Computed values

La4ZnIn3 [P4/mmm, tetragonal] / r²SCAN / mean Bader charge (La): 1.18 e / mean Bader charge (Zn): -1.13 e / mean Bader charge (In): -1.19 e
LaCo2Zn [Pmma, orthorhombic] / r²SCAN / plasma frequency: 3.52 eV / rms Fermi velocity: 4.46 ×10⁵ m/s / resistivity times mean free path: 19.1 ×10⁻¹⁶ Ω m² / lowest plasma frequency: 3.11 eV / highest plasma frequency: 3.79 eV / resistivity times mean free path along best axis: 17.0 ×10⁻¹⁶ Ω m²